With MS-B86bl, we obtain for hexagonal In₃IrPdTi₃ (space group #174) a computed band gap of 0.00 eV.

Calculations on tetragonal Ca₂InIr₄Si₃ (space group #115) with DFT-HSE06 yield a computed band gap of 0.00 eV.

Calculations on tetragonal KO₆Ru₂Sc (space group #123) (at 3 GPa) with DFT-PBEsol yield a computed band gap of 0.00 eV.

With GW (G0W0@PBE), we obtain for trigonal Al₂GaO₆Sc (space group #164) a computed band gap of 5.47 eV.